Calculated properties

pyrite platinum dinitride, at 300 K / r²SCAN / phonon thermal conductivity: 280 W m⁻¹ K⁻¹ / κ_lat without phonon-isotope scattering: 300 W m⁻¹ K⁻¹ / κ_lat (grain size 100 nm): 52 W m⁻¹ K⁻¹ / phononic thermal diffusivity: 110 mm²/s / constant-volume heat capacity: 2.62 MJ/(m³ K) / heat-capacity-weighted mean anharmonic linewidth relative to frequency (%): 0.21